Calculated properties

Hf$_5$NbRu$_6$ in No. 71, neutral missing hafnium atom (VHf) (site 2 of 3), 24-atom cell | LDA | electronic DOS in a window of about ±0.4 eV centered on the Fermi energy: 0.323 states/eV per atom